DFT results

At the r2SCAN level, the (001) surface of CoPt [P2/m] (19.4 Å film) shows a work function Φ of 5.28 eV.

At the HSE06@PBE level, a 2D slab of ordered Sn0.5Ge0.5Se [P21/m, #11] (thickness of 3 layers) (remark: doubtful: the step to a band edge, which was taken from another method's bands, may not hold here) shows a calculated band-gap energy of 1.26 eV.

At the PET-MAD-S 1.6+D3(BJ) (machine-learned potential) level, ordered AlAs0.5Sb0.5 [R3m, #160] shows an elastic modulus C44 of 29.29 GPa, an isotropic Poisson ratio (VRH) of 0.271, a calculated Vickers hardness (empirical relation) of 4.833 GPa, an aggregate compressional wave velocity V_P of 5.025 km s⁻¹, a polycrystalline transverse sound velocity of 2.815 km s⁻¹ and a Debye characteristic temperature from elastic data of 315.8 K.

According to PBEsol+D3(BJ), In substituting for Ge (site 2 of 2) in Ge3SiO8 [C2] (1 in 6) has a total spin moment per cell of 1 Bohr magnetons and a maximum atom-resolved spin moment of 0.235 Bohr magnetons.

According to PBE, the (001) face of Ca2InN [Cmcm, #63] (film 5.0 angstroms in thickness) has an average distance from each atom to its closest neighbor of 2.482 Å, a film thickness measured between the outermost atomic centers of 2.706 Å and a shortest interatomic distance of 2.335 Å.

According to PBE, the (100) face of ordered TiGe0.5Si1.5 [C2, #5] (film 4.2 angstroms in thickness) has an E_surf of 1.45 J/m².

According to PBE, the (001) face of Ti5Te4 [I4/m, #87] (film 7.4 angstroms in thickness) has an E_surf of 1.09 J/m².

At the PBEsol level, Ti2CrN3 [C2/m, #12] shows a total magnetic moment per atom of 0.32 μ_B/atom.